- Fe2Co5Ge (100) (space group #55), 4.9 Å thin film: HSE (remark: doubtful: it includes the strain energy of another functional's geometry) surface energy σ 1.88 J/m^2
- SrAg5In (100) (space group #119), 7.2 Å thin film: BEEF-vdW (remark: doubtful: it includes the strain energy of another functional's geometry) surface energy σ 0.68 J/m^2
- CoPd3 (100) (space group #139), 5.7 Å thin film: MEAM (force field) surface energy σ 1.92 J/m^2
- β-Co (111), 14.0 Å thin film: PET-OMat-S (machine-learned potential) surface energy σ 2.06 J/m^2; vs measured: Co (Fm-3m): mean surface energy = 2.282 J/m² (high temperature, near melting point)
- TiV6Mn2 (space group C2/m), (100) surface, 4.4 Å film: GGA-PBEsol (remark: doubtful) surface energy σ 3.30 J/m^2
- CoPt2Ni3 (010) (space group #8), 5.3 Å thin film: EAM (force field) (remark: doubtful: the cells may differ in a second way, such as a distortion that only some of them made, so their differences needn't come from the stated change) surface energy σ 2.48 J/m^2
- TaWAu (100) (space group #129), 6.6 Å thin film: HSE (remark: doubtful: it includes the strain energy of another functional's geometry) surface energy σ 2.69 J/m^2
- La6PS5 (space group C2/m), (010) surface, 12.4 Å film: PET-MAD-S 1.6 (machine-learned potential) surface energy σ 1.08 J/m^2
- Ag2PdF4 (space group P21/c), (010) surface, 13.1 Å film: HSE (remark: doubtful: it includes the strain energy of another functional's geometry) surface energy σ 0.22 J/m^2
- MgPdF6 (10-10) (space group #148), 5.8 Å thin film: r²SCAN surface energy σ 1.10 J/m^2
- Sc3NiAu2 (10-10) (space group #164), 12.1 Å thin film: r²SCAN surface energy σ 1.39 J/m^2
- KNaZnO2 (space group C2/c), (001) surface, 8.9 Å film: r²SCAN surface energy σ 0.55 J/m^2